First-principles data

crystal & system & method & remark & result \\
\hline
InGaAs2 & recoiling As atom, CuAu-ordered zinc blende structure, bonded to 2 Ga and 2 In, 144-atom cell at 0 K, kicked along [0.53 -1 -0.79], 57° from pointing at a bonded neighbour, on a line that passes 1.5 Å from the In atom 4.7 Å ahead, one trajectory after a recoil of 11.9 eV & r2SCAN molecular dynamics & - & distance between the recoiling atom and its original site 675.87 fs into the recoil 5.42 Å \\
HfO2 & recoiling O atom, monoclinic baddeleyite structure, axes a < b < c, β = 99°, bonded to 3 Hf, 192-atom cell at 0 K, kicked about 3° off [001], 69° from pointing at a bonded neighbour, on a line that passes 1.0 Å from the O atom 2.6 Å ahead, one trajectory after a recoil of 24.8 eV & r2SCAN molecular dynamics & may be off, as a trajectory didn't conserve energy well & distance between the recoiling atom and its original site 2.6 fs into the recoil 0.45 Å; distance between the recoiling atom and its original site 3.91 fs into the recoil 0.67 Å; distance between the recoiling atom and its original site 5.9 fs into the recoil 0.99 Å; distance between the recoiling atom and its original site 8.67 fs into the recoil 1.41 Å; distance between the recoiling atom and its original site 12.44 fs into the recoil 1.93 Å; distance between the recoiling atom and its original site 18.43 fs into the recoil 2.62 Å \\